Computed values

alpha-cristobalite SiO$_{2}$ (101) surface carrying 4.9 × 10¹⁴ single silanols/cm², band of the bend of OH bonded to Hf and Si (mixed with the bend of OH bonded to Si; motion of the slab's own bonds; the higher in wavenumber of 2 such; 2 modes per cell) at the reacting site before the step Hf-O-H* + ZrCl4 → Hf-O-ZrCl3* + HCl (earlier: HfCl4 binds at O-H and loses Cl as HCl, then H2O replaces the grafted group's Cl with OH, releasing HCl (three times)), cell area 1.6 nm² | r²SCAN+rVV10 (remark: such values missed their lab check in r2SCAN+rVV10) | lowest harmonic normal-mode frequency within the band: 996 1/cm | highest harmonic frequency in the band: 1015 1/cm | harmonic frequency ω seen with the IR field perpendicular to the surface plane: 996 1/cm | band position (harmonic, electric vector parallel to the surface): 1005 1/cm
gas-phase reaction Sc(dmap)3 + H2O → Sc(OH)(dmap)2 + Hdmap, dmap: 1-dimethylamino-2-propoxo | ωB97M(2)//PBE0-D3(BJ) (remark: not checked against measurements; the saddle lies below the separated products; the reactants first form a complex; the barrier from the reactants' complex may be much higher) | one-step enthalpic barrier at 298 K, measured from the isolated reactants: -21.0 kJ mol⁻¹
Ga in place of one Rh atom 0.5 Å below the Si-terminated MnP-type RhSi(011) surface, axes b < a < c, Ga relaxes off the site | RPBE on rescaled rev-vdW-DF2 geometries (remark: the same calculation in rev-vdW-DF2 missed its lab check on pure metals; reference state: a whole plane shifted sideways, so it may depend on the slab's size) | segregation energy ΔE$_{seg}$ referenced to a like site 3.3 Å beneath the surface (negative values favour this site): -0.59 eV
4H-silicon carbide, Zn$_{\mathrm{C}}$ center, hexagonal C position in the 4H lattice, charge q = +1, 3 unpaired e⁻, free-carrier scattering omitted, defects at 1E20/cm3 | HSE06 (partly with r²SCAN force constants) + T-matrix and Boltzmann transport (remark: the same calculation in r2SCAN missed its lab check on dopants that give free carriers; the defect's scattering is probably a little low; leaves out scattering by the defect's spin or reorientation; from a small supercell, whose images affect the defect strongly) | ⟨τ$_{ph}$-def⁻¹⟩ at 2 THz: 0.86 ns⁻¹ | ⟨τ$_{ph}$-def⁻¹⟩ at 3 THz: 13 ns⁻¹ | ⟨τ$_{ph}$-def⁻¹⟩ at 4 THz: 630 ns⁻¹ | ⟨τ$_{ph}$-def⁻¹⟩ at 6 THz: 54 ns⁻¹ | ⟨τ$_{ph}$-def⁻¹⟩ at 8 THz: 110 ns⁻¹ | ⟨τ$_{ph}$-def⁻¹⟩ at 12 THz: 120 ns⁻¹
Mg-doped rocksalt Al$_{0.75}$Sc$_{0.25}$N with 6.25% cation substitution and charge-compensating vacancies on 2.08% of the nitrogen sites, σ = 0, single SQS configuration, Al$_{33}$Sc$_{12}$Mg$_{3}$N$_{47}$ | GGA-PBEsol (remark: the same calculation in r2SCAN+rVV10 missed its lab check) | energy relative to the wurtzite phase: 32.6 meV per formula unit
In-Ga-Zn oxide (amorphous, 10:1:1 metal atomic ratio), O atom (bonded to 3 In and 1 Zn; 2.51 Å from the defect) at an O vacancy (charge +2; the missing O was bonded to 3 In and 1 Zn; nearest metals Zn at 2.3 Å, In at 2.3 Å, In at 2.4 Å, In at 2.7 Å and Zn at 3.1 Å) | LAK on r²SCAN geometries (remark: such values missed their lab check; a learned potential made the glass; the sign means little, as η is near 1) | oxygen-17 quadrupolar coupling C_Q: -1.60 MHz
layered hexagonal GaN alloyed with Sc (50% of the cation sublattice), flat layers imposed, σ = 0, single SQS configuration, Ga$_{24}$Sc$_{24}$N$_{48}$ | GGA-PBEsol (remark: not checked against measurements) | energy relative to the wurtzite phase: 64.3 meV per formula unit
amorphous InGaZnO$_{4}$ quenched at 270 K/ps, hydroxyl's O at interstitial H (charge +1) | r²SCAN (remark: such values missed their lab check; a learned potential made the glass; some sites include a lasting rearrangement of the glass) | size of the quadrupole coupling C_Q of ¹⁷O (mean over the 6 sites where it's bonded to 1 In, 1 Ga and 1 Zn): 5.12 MHz | average magnitude of C_Q = e²qQ/h for ¹⁷O over the 5 sites with a bonding environment of 1 In and 2 Zn: 5.34 MHz
H-terminated Si(100)-(2×1) (one H per dimer atom), etch step H2O2(g) → H2O (near the surface, with no covalent bond to it) + O (on the site's own Si and its neighbour Si), with the surface's Si-Si parted (the first reaction of H2O2 near the Si-O back bond of (*O)(*Si)(*SiH)SiH; O inserted in one of its back bonds), 1.18 nm² surface cell | r²SCAN+rVV10 (remark: its k-points omit Γ, so the gap may be too wide) | theoretical initial thin-slab band gap including surface states: 1.86 eV | theoretical E$_{g}$ of the thin slab at the TS, surface states included: 1.17 eV | theoretical band gap of the thin slab with adsorbed products, including surface states: 1.86 eV
clean (0001) surface of ruthenium, C atom (bonded to 2 H, C and S) of intact adsorbed BuSH, surface concentration Γ = 0.99 nm⁻² | r²SCAN ΔSCF on r²SCAN+rVV10 geometries (remark: its lab check passed, but had no case like this; at best metastable, as a reacted form is lower) | C 1s binding energy (referenced to the Fermi level, calibrated to one measured line): 284.94 eV
(0001) surface of fluorinated α-Al$_{2}$O$_{3}$, 15.3 F atoms/nm², ligand transfer F* + Al(CH3)3 → CH3* + AlF(CH3)2, which hands CH3 to a top Al atom (originally bonded to 3 O and 3 F), 1.37 nm² surface cell | r²SCAN+rVV10 (remark: this method missed its lab check on barriers; a surface atom is also pulled from its site; the product has a lower form) | overall activation barrier including product desorption (maximum energy increase from any state to a subsequent one): 2.59 eV
tetragonal (P42/nmc) ZrO2 with Al on 6.25% of the cation sites, Sc on 6.25% of the cation sites and compensating vacancies on 3.12% of the O sites, stress-free, one quasi-random Zr28Al2Sc2O62 cell | GGA-PBEsol (remark: not checked against measurements; the tetragonal cell is distorted, and is tetragonal only on average) | one third of the trace of the optical dielectric tensor: 5.35
NbAl$_{3}$ (niobium trialuminide) (space group I4/mmm), O$_{\mathrm{i}}$ diffusion, direction of maximum diffusivity, which lies in the (001) plane | r²SCAN+rVV10 + harmonic transition-state theory on rescaled r²SCAN geometries and vibrations (remark: not checked against measurements) | common logarithm of the diffusion constant in m² s⁻¹ at 100 °C: -14.4 | common logarithm of the diffusion constant in m² s⁻¹ at 400 °C: -10.9 | common logarithm of the diffusion constant in m² s⁻¹ at 800 °C: -9.3 | Arrhenius activation energy E$_{a}$ of diffusion at 400 °C: 0.57 eV | log10 of the diffusion pre-exponential factor D$_{0}$ (m²/s) at 400 °C: -6.6
amorphous In-Ga-Zn oxide (In:Ga:Zn = 1:4:1), O atom (bonded to 1 Ga and 2 Zn; 2.68 Å from the defect) at interstitial H (charge -1; as H on metal; nearest metals Ga at 1.6 Å, Zn at 2.5 Å, Ga at 2.7 Å, In at 2.9 Å and In at 3.3 Å) | r²SCAN (remark: not checked against measurements; a learned potential made the glass; usually not the lowest form at this charge; without the cell's charged background, about 0.2 eV higher per unit of positive charge; with the core hole its sign may differ) | O 1s BE shift (initial state only) vs. mean O BE of the defect-free film: -0.16 eV | O 1s binding energy shift without final-state effects, relative to the same atom in the absence of the defect: -0.03 eV
TiSi$_{2}$ (titanium disilicide) (space group Fddd), Mo$_{\mathrm{i}}$ diffusion, lattice parameters a < b < c | r²SCAN | transition-state molybdenum magnetic moment: 0.0 μ_B | defect relaxation volume in the saddle-point configuration: 24.0 Å³ | d$_{min}$(Mo-Si) at the TS: 2.35 angstrom | d$_{min}$(Mo-Ti) at the TS: 2.41 angstrom
tetragonal hafnium dihydride, r²SCAN geometry | GGA-PBEsol | mean Fermi velocity v$_{F}$: 5.89 ×10⁵ m/s
amorphous HfO2 with 6.7 OH per nm², surface Hf atom (bonded to 6 O, and to N of the adsorbate; 3.3 Å below the adsorbate-free surface's top heavy atom) beside intact adsorbed 1,2,4-triazole, coverage 0.84 per nm² | PBEsol ΔSCF on r²SCAN+rVV10 geometries (remark: its lab check passed, but had no case like this; one small patch, and a learned potential made the glass; less sure for a transition metal in a compound) | Hf 4f7/2 binding energy shift relative to the substrate peak: 0.27 eV
gas-phase reaction Al(CH3CH(CH3)O)(CH3)2 + Si(O)(OSiH3)2 → Al(OSi(CH3)(OSiH3)2)(CH3CH(CH3)O)(CH3), second reactant: a molecular model of a silanone, which is an Si=O; surface modeled: silica | r²SCAN-D4//ωB97X-D3(BJ) (remark: not checked against measurements; the new group bends back onto the metal, which a surface may not allow) | ΔH$_{r}$(T = 298 K): -370.8 kJ mol⁻¹
MeSH adsorbed on hydroxylated anatase TiO2(001), with 4.7 terminal OH per nm², 0.78 intact molecules per nm² | r²SCAN+rVV10 (remark: the real surface's reconstruction is left out) | shortest bond from adsorbate S to surface Ti: 2.71 angstrom | largest adsorption-induced change in S-C bond length: -0.004 angstrom | largest adsorption-induced change in S-H bond length: 0.003 angstrom | largest adsorption-induced change in C-H bond length: 0.000 angstrom
B-doped wurtzite Al$_{0.67}$Sc$_{0.33}$N with B on 16.7% of cation sites, (0001) film, 0% biaxial strain, one Al$_{24}$Sc$_{16}$B$_{8}$N$_{48}$ SQS | r²SCAN+rVV10 | ECN(Al): 4.0 | d$_{mean}$(Al), bond length: 1.898 angstrom | ECN(Sc): 4.1 | d$_{mean}$(Sc), bond length: 2.094 angstrom | ECN(B): 3.1 | d$_{mean}$(B), bond length: 1.538 angstrom
CH$_{2}$NH(ads) → CH$_{2}$N(ads) + H(ads) on TiN(100) with mixed N/Ti termination | rev-vdW-DF2 (remark: this method missed its lab check) | activation energy (E$_{a}$) relative to the adsorbed reactant state: 1.14 eV | E$_{TS}$ − E(gas-phase reactant): 0.10 eV
HfZrO$_{4}$ (HZO) (space group Pc), Al$_{\mathrm{Hf}}$ center, polar orthorhombic phase, Hf and Zr in alternate (001) planes, charge +1, spin 1, about C1 symmetry, nucleus: Al with 5 O at 1.84 to 1.94 Å, part of the defect, 1.94 Å from the atom with the most spin | HSE (remark: a lower, rearranged state exists) | ²⁷Al quadrupolar coupling constant: 4.60 MHz | EFG asymmetry parameter η: 0.61 | integrated spin magnetization in the atom's Voronoi volume: -0.009 electrons | integrated s spin density inside the atomic PAW sphere: -0.004 electrons | local p-channel spin population (PAW-sphere projection): -0.006 electrons | d-projected spin magnetization within the atom's PAW sphere: -0.001 electrons
gas-phase reaction SiMe2(OH)2 → SiMe2(OH) + OH | PBE0-D3(BJ) (remark: not checked against measurements) | bond-breaking enthalpy at 298 K: 536.4 kJ mol⁻¹ | entropy of reaction, ΔS$_{rxn}$ (T = 298 K, P = 1 bar): 169 J/(mol K)
O vacancy occupied by two H in amorphous In-Ga oxide with In:Ga = 1:5, Fermi level at the conduction-band minimum, relative to ½O$_{2}$ and ½H$_{2}$ | DD-PBE0 (remark: a learned potential made the glass; not checked against measurements) | σ of the defect formation energy E^f over all sampled sites for q = +2: 0.53 eV | σ of the defect formation energy E^f over all sampled sites for q = 0: 0.20 eV